Calculations on Ga_Nb in B-niobium pentoxide (C2/c) with DD-RSH-CAM yield an off-center distance of the Ga dopant, charge state 0 of 0.31 Å.
With DD-RSH-CAM, we obtain for Ga on Ta's site in ferroelectric LiTaO3 (R3c) an off-center distance of the Ga dopant, charge state +4 of 1.40 Å, an off-center distance of the Ga dopant, charge state +3 of 0.94 Å, a shortest Ga–O bond length, q = +2 of 1.79 Å and an off-center distance of the Ga dopant, charge state +2 of 0.67 Å.